First-principles data

HSE06 predicts that the calcium tungsten oxide CaWO$_{4}$ (C2/c) has a cell parameter a of 5.262 Å and a lattice constant c of 11.40 Å.